DFT results

| Formula | Symmetry | System | Functional | Remark | Result |
|---|---|---|---|---|---|
| process ScCl$_{3}$(CO)(g) + e⁻ → ScCl$_{2}$(CO)(g) + Cl⁺(g) + 2e⁻ | - | - | B2GP-PLYP-D3(BJ)//ωB97X-D3(BJ) | not checked against measurements | thermochemical threshold energy at 0 K 17.82 eV |
| bond scission in NH$_{2}$* yielding NH* + H* on Si-terminated TiSi(210) (axes chosen so that b < c < a) | - | - | harmonic transition-state theory on r²SCAN+rVV10//rev-vdW-DF2 | the same calculation in rev-vdW-DF2 missed its lab check on barriers | log10 of the forward rate constant in s⁻¹ (200 °C) 4.6; log10 of the forward rate constant in s⁻¹ (300 °C) 6.1; log10 of the forward rate constant in s⁻¹ (400 °C) 7.2; log10 of the backward rate constant in s⁻¹ (300 °C, per site at unit coverages) 0.8 |
| orthorhombic NiSi | No. 62 | H bound to the Si vacancy | PBEsol on rescaled r²SCAN geometries | not checked against measurements | log10 of the vacancies per host atom needed to trap half of the H (100 °C) -16.3; log10 of the vacancies per host atom needed to trap half of the H (400 °C) -9.2; log10 of the vacancies per host atom needed to trap half of the H (800 °C) -5.9 |
| surface reaction Ir(CH$_{2}$CHCH$_{2}$)$_{3}$(ads) + O(ads) → Ir(CH$_{2}$CHCH$_{2}$)$_{2}$(CH$_{2}$CCH$_{2}$)(ads) + OH(ads) on Ir(111) | - | - | r²SCAN+rVV10//rev-vdW-DF2 | this method puts whole depositions too far uphill | reaction energy (each species adsorbed separately) -2.95 eV |
| H⁺ release on reaction of aqueous [Si(C$_{3}$H$_{2}$O$_{4}$)(OH)$_{3}$]⁻ with H$_{2}$O to form [Si(C$_{3}$H$_{2}$O$_{4}$)(OH)$_{4}$]²⁻ | - | ligand, in any protonation state: malonate | PBE0-D3(BJ)/SMD//B3LYP-D4 with 12 explicit outer waters | the same calculation in ωB97M-V/SMD missed its lab check; the method's mean absolute error on like measurements is 2.2 log units; a species often fell apart among outer waters | pKa at 25 °C 8.9 |
| amorphous In-Ga-Zn oxide (In:Ga:Zn = 3:1:1) | - | In atom (with a share of the trapped electrons; neighbours O at 2.08, 2.16 and 2.18 Å; nearest metal Ga at 2.69 Å; 3.93 Å from the defect) at interstitial H (charge -1; as a hydroxyl; nearest metals In at 2.4 Å, In at 2.5 Å, In at 2.9 Å, Ga at 2.9 Å and Ga at 3.3 Å) | r2SCAN | a learned potential made the glass; metals trap two of the electrons, and in HSE06 such forms are almost never as stable as charge +1 | gain of s electrons in the atom's sphere (relative to the same atom without the defect) 0.14 |
| non-crystalline In–Ga–Zn oxide with [In]:[Ga]:[Zn] = 1:3:2 | - | O atom (bonded to 1 In, 1 Ga and 1 Zn; 3.34 Å from the defect) at interstitial H (charge +1; as a hydroxyl; nearest metals Ga at 2.3 Å, Zn at 2.4 Å, Ga at 3.3 Å, Zn at 3.3 Å and Zn at 3.4 Å) | HSE06 on r²SCAN geometries | such values missed their lab check; a learned potential made the glass | quadrupole coupling C_Q of ¹⁷O 4.50 MHz |
| non-crystalline In–Ga–Zn oxide with [In]:[Ga]:[Zn] = 3:2:1 | - | O atom (bonded to 2 In and 1 Zn; 2.91 Å from the defect) at interstitial H (charge -1; as H on metal; nearest metals In at 1.7 Å, Zn at 2.8 Å, In at 3.1 Å, Ga at 3.2 Å and Ga at 3.2 Å) | HSE06 on r²SCAN geometries | such values missed their lab check; a learned potential made the glass; usually not the lowest form at this charge; the sign means little, as η is near 1 | quadrupole coupling C_Q of ¹⁷O 4.81 MHz |
| α-cristobalite SiO$_{2}$(101) terminated by 4.9 non-geminal single silanol groups per nm² | - | reaction O-H* + SiMe3(NMe2) + MeNH2 → O-SiMe3* + HNMe2 + MeNH2 (first ligand exchange), A = 1.63 nm² per surface cell | r²SCAN+rVV10 | - | zero-point correction to the activation barrier (from the adsorbed state) -0.06 eV; zero-point correction to the transition-state energy (relative to the separated reactants) -0.01 eV; zero-point correction to the co-adsorption energy of both molecules before reaction 0.04 eV; zero-point correction to the reaction energy (from the separated reactants to the separated products) 0.05 eV |
| freestanding HfO$_{2}$ membrane with (001) faces and 6 cation layers, derived from the polar oIII polymorph (Pca2_1) | - | polar axis ∥ c, biaxial strain ε = +3%, 1 × (OH⁻ on the +P face, H⁺ on the −P face) added per 28 Å² surface cell | LDA on r²SCAN+rVV10 geometries | not checked against measurements | surface energy (mean of both faces, relative to the equally strained crystal and free H2O at 0 K) 1.3 J/m²; energy relative to the bulk monoclinic (P21/c) phase without strain and free H2O at 0 K 551.3 meV per cation; energy of the equally strained crystal that it was cut from relative to the bulk monoclinic (P21/c) phase without strain 173.7 meV per cation |
| tetragonal Pd$_{5}$ZnP | No. 123 | - | HSE06 | not checked against measurements | Fermi surface area summed over both spins 19.2 Å⁻²; mean Fermi velocity 8.10 ×10⁵ m/s; density of states at the Fermi level 0.227 states/(eV atom) |
| pseudomorphic Ti on V(100) | - | - | rev-vdW-DF2 | the same calculation in r2SCAN+rVV10 missed its lab check on wetting | energy per atom to add monolayer 1 from the unstrained bulk metal (negative if it wets) -0.48 eV; energy per atom to add monolayer 2 from the unstrained bulk metal 0.21 eV; energy per atom to add monolayer 3 from the unstrained bulk metal 0.04 eV; change in surface energy from the first monolayer, against the bulk metal -0.86 J/m²; binding energy per atom of the first monolayer against free atoms (positive if bound) 5.86 eV; energy per atom to bury the first monolayer under the substrate's top layer 0.84 eV |
| AlEt3 adsorbed on bare CoSi2(111), ending in a Si-Co-Si trilayer | - | molecularly adsorbed at 0.91 per nm² | rev-vdW-DF2 | not checked against measurements; counts from the monomer, though the vapour can be largely dimers; at best metastable, as a reacted form is lower in r2SCAN+rVV10 | adsorption energy (negative if bound) -0.81 eV |
| gas-phase reaction Pt(CH$_{2}$CHCH$_{2}$)$_{2}$ + HCOOH → Pt(CH$_{2}$CHCH$_{2}$)(HCOO) + CH$_{3}$CHCH$_{2}$ | - | - | ωB97M-V//ωB97X-D3(BJ) | this method missed its lab check on transition metals' reaction enthalpies | reaction enthalpy at 298 K -7.0 kJ/mol; Gibbs energy of reaction at 100 °C and 1 bar -13.6 kJ/mol; Gibbs energy of reaction at 200 °C and 1 bar -15.3 kJ/mol; Gibbs energy of reaction at 300 °C and 1 bar -16.8 kJ/mol; Gibbs energy of reaction at 400 °C and 1 bar -18.3 kJ/mol |
| Y in place of Hf paired with a vacancy of O at the 180° domain wall on (100) in polar orthorhombic (Pca21) HfO2 | - | with the tetragonal pattern reversed and the polar layers in register, charge +1, defect at (0, 0, 0) and (0.25, -0.25, 0.25) of the non-polar parent's cell, 3-fold O site, one defect per 51 Å² of wall | r²SCAN+rVV10 | not checked against measurements; the defect changes its form as the wall passes; a layer can be half reversed, so the wall's places are only nominal; the wall slides freely from some places; the wall is held partway through a step, so it depends on the defects' spacing; uncorrected for its images' field, which can attract the wall | binding energy to the wall (positive if they attract) 1.364 eV |
| gas-phase dissociative electron attachment e⁻ + CrMe → Cr + CH3⁻ | - | - | CCSD(T)//ωB97X-D3(BJ) | not checked against measurements | thermochemical threshold energy at 0 K 1.93 eV |